Computed values

[r2SCAN+D3(BJ)] BiSb3S8 (space group Cm, monoclinic): mixing enthalpy with respect to C2/m BiS2 and C2/m SbS2 = 3.855 meV atom⁻¹